Formula & System & Functional & d(N–Al) at the TS (bond formed) [Å] & d(H–N) at the TS (bond formed) [Å] & TS bond length of the N–H bond that is cleaved [Å] & Minimum possible magnitude of the imaginary frequency at the saddle point [cm⁻¹] \\
\hline
Al-adatom-stabilized clean AlN(000-1)-(2×2) surface & reaction NH3(g) → NH2* + H* (dissociative adsorption; NH2 goes to the Al adatom and H to the N rest atom) at an adatom and the nearest rest atom (bare Al and bare N), A = 1.00 nm² per surface cell & r2SCAN+rVV10 & 1.96 & 1.46 & 1.30 & 1265 \\